Within GGA-PBEsol, NiMo3(111) surface [Pm-3m, #221] (4.4 Å film) is found to have a work function of 4.64 eV. Within GGA-PBEsol, the (110) surface of PtNiGeSi [P4mm] (7.0 Å film) is found to have a work function of 4.91 eV.